Simulation summary

| crystal | symmetry | system | method | remark | result | experimental value |
|---|---|---|---|---|---|---|
| monoclinic Be4IBrF6 | Cm, no. 8 | - | r2SCAN | - | theoretical density 2.85 g/cm3; decomposition energy ΔE_d (compound minus competing phases) 28 meV per atom; atomization energy per atom 4.75 eV/atom | - |
| hexagonal Na3As (trisodium arsenide) | P63/mmc, no. 194 | - | r2SCAN | - | magnetic moment 0.00 μ_B/atom | - |
| α-yttrium sulfofluoride | P4/nmm, no. 129 | - | r2SCAN | - | elastic shear modulus 61 GPa; Young's modulus 155 GPa | - |
| orthorhombic CsScTi2O6 | Imm2, no. 44 | - | r2SCAN | - | theoretical density 4.07 g/cm3; decomposition energy ΔE_d (compound minus competing phases) 24 meV per atom; atomization energy per atom 6.38 eV/atom | - |
| tetragonal K3Cd16 | P4/nnc, no. 126 | wavelength: 800, thickness: 10 | r2SCAN, from the optical spectrum | - | Drude plasma frequency 5.81 eV | - |
| tetragonal LiSrN | P42/mmc, no. 131 | - | rev-vdW-DF2 | - | heat of formation -0.63 eV/atom | - |
| tetragonal LiSr2Mg7P2 | P4/nmm, no. 129 | wavelength: 532, thickness: 10 | PBEsol | - | b* 13; C*_ab 13; α_sol (flat surface) 27 %; daylight transmittance at a film thickness of 10 nm 44 %; hyperbolic window width ΔE 0.02 eV; reflectance difference between polarizations at 532 nm 7 points | - |
| cubic Cu3TaPdTe4 | P-43m, no. 215 | temperature: 300, bands: hse06, carriers: holes, doping: 19 | phonons at Γ and the response to a field (r2SCAN) | - | ε_s (AMSET input) 12.8; effective polar optical phonon energy 11 meV | - |
| scheelite-type sodium rhenate(VII) | - | - | r2SCAN | - | maximum zone-center phonon frequency without the nonanalytic correction 991 cm^-1; dominant Raman peak position (120–400 cm⁻¹ window) 339 cm^-1; scattering efficiency S of the strongest band at Raman shifts from 120 to 400 cm⁻¹ 98.9 10⁻⁹ per cm and steradian; total Raman dS/dΩ (non-LO modes, 120–400 cm⁻¹) 270.4 10⁻⁹ per cm and steradian; integrated intensity of the strongest Raman peak between 120 and 400 cm⁻¹ relative to the whole spectrum 13 % | - |
| orthorhombic CuSiPS | Pmn21, no. 31 | - | r2SCAN | - | theoretical density 3.63 g/cm3; decomposition energy ΔE_d (compound minus competing phases) -23 meV per atom; atomization energy per atom 4.16 eV/atom | - |
| cubic PbSn3Te4 | Pm-3m, no. 221 | - | r2SCAN | - | heat of formation -0.32 eV/atom | - |
| monoclinic SnClF (stannous chlorofluoride) | P21/m, no. 11 | - | rev-vdW-DF2 | - | theoretical density 4.08 g/cm3 | - |
| rhombohedral GaAsBr | R-3m, no. 166 | - | r2SCAN+rVV10 | - | calculated smallest direct gap 0.69 eV | - |
| rhombohedral Cs2NaSbCl6 | R3m, no. 160 | - | r2SCAN+rVV10 | - | heat of formation -1.68 eV/atom | - |
| trigonal LaMgNSe | P3m1, no. 156 | - | r2SCAN, of the electrons alone, at long wavelengths | - | refractive index n 2.424; optical birefringence 0.184 | - |
| tetragonal CsHI2 | I4/mcm, no. 140 | - | r2SCAN | - | r2SCAN-calculated ε_inf 3.20 | - |
| tetragonal LiBaHSe | P4/nmm, no. 129 | - | r2SCAN | - | heat of formation -1.40 eV/atom | - |
| monoclinic Na2ZnGeO4 | Pc, no. 7 | - | r2SCAN+rVV10 | - | magnetic moment 0.00 μ_B/atom | - |
| cubic FeTiS | F-43m, no. 216 | - | HSE06 | - | ε_s 32.0 | - |
| cubic MgIn2S4 (magnesium thioindate) | Fd-3m, no. 227 | - | r2SCAN, averaged at 300 K | - | average hole effective mass 1.95 m₀ | - |
| rhombohedral RbGeCl3 (rubidium germanium trichloride) | R3c, no. 161 | - | r2SCAN+rVV10 | without LO-TO splitting | highest phonon wavenumber at q = 0 (without LO–TO splitting) 314 cm^-1 | - |
| tetragonal Sr(N3)2 (strontium diazide) | I4/mcm, no. 140 | - | r2SCAN | - | heat of formation -0.18 eV/atom | Sr(N3)2 (Fddd): formation enthalpy = 7.2 kJ/mol, or 0.0107 eV/atom (298 K) |
| orthorhombic Li3MgZn2Sb3 | Imm2, no. 44 | - | rev-vdW-DF2 | - | theoretical density 4.45 g/cm3; decomposition energy ΔE_d (compound minus competing phases) 17 meV per atom | - |
| monoclinic NbW2HSe6 | Cm, no. 8 | - | optB86b-vdW | - | calculated bandgap 0.76 eV | - |
| KLiTe | P4/nmm | carriers: holes | full matrix elements in PBEsol, on HSE06's bands | - | hole mobility calculated with full matrix elements 12 cm²/(V s) | - |
| Ba3IrN3 | P63/m | - | PBEsol | - | V/N 21.8 Å3/atom | - |
| VO2F | Pc | - | r2SCAN | - | V/N 12.3 Å3/atom | - |
| hexagonal Th3RhAl3Si2 | P-62m, no. 189 | - | r2SCAN | - | heat of formation -0.73 eV/atom | - |
| tetragonal Ra2SnO4 | I4/mmm, no. 139 | - | r2SCAN, averaged at 300 K | - | average hole effective mass 1.67 m₀ | - |
| rhombohedral CsBrF6 (cesium hexafluorobromate(V)) | R-3, no. 148 | - | r2SCAN+rVV10 | - | magnetic moment 0.00 μ_B/atom | - |
| tetragonal LiTl4F5 | I4/m, no. 87 | - | r2SCAN | - | V/N 18.2 Å3/atom | - |
| RbRhTe2 | R-3m | - | r2SCAN+rVV10 | - | theoretical density 6.37 g/cm3; decomposition energy ΔE_d (compound minus competing phases) 18 meV per atom; atomization energy per atom 3.63 eV/atom | - |